DFT results

## baddeleyite-type hafnium oxide, In atom occupying a Hf lattice site, q = -1
DFT (r2SCAN) results
remark: such values missed their lab check, which had only other elements; the frozen core may make Hf's shifts 10 to 20% too large
Hf 4f EB(defective) − EB(pristine) in the initial-state picture for an atom 3.3 Å from the defect centre: -0.30 eV
mean Hf 4f BE shift vs. defect-free bulk in the initial-state approximation (2 atoms 3.4 Å from the defect centre, lower-valued of 2 groups at this distance): -0.29 eV
mean Hf 4f BE shift vs. defect-free bulk in the initial-state approximation (2 atoms 3.4 Å from the defect centre, higher-valued of 2 groups at this distance): -0.21 eV
Hf 4f EB(defective) − EB(pristine) in the initial-state picture for an atom 3.5 Å from the defect centre: -0.22 eV
Hf 4f EB(defective) − EB(pristine) in the initial-state picture for an atom 3.6 Å from the defect centre: -0.25 eV
Hf 4f EB(defective) − EB(pristine) in the initial-state picture for an atom 3.9 Å from the defect centre: -0.30 eV